When the reaction OH* + OctSH → C8H17S* + H2O (OctSH = 1-octanethiol) on a-SiO2 with a surface OH coverage of 4.1 per nm² (supercell area 2.90 nm², p_gas = 10 Pa) is calculated with transition-state theory on HSE06-D3(BJ)//r²SCAN+rVV10 (remark: r2SCAN+rVV10 missed its lab check on sticking probabilities; one patch of a glass that a learned potential made; the slab has a lower form), the log10 of the site-normalized net reaction rate in s⁻¹ at 150 °C, with competing channels neglected is -11.1, the log10 of the site-normalized net reaction rate in s⁻¹ at 250 °C, with competing channels neglected is -9.6, the log10 of the site-normalized net reaction rate in s⁻¹ at 350 °C, with competing channels neglected is -8.6 and the log10 of the site-normalized net reaction rate in s⁻¹ at 450 °C, with competing channels neglected is -7.8.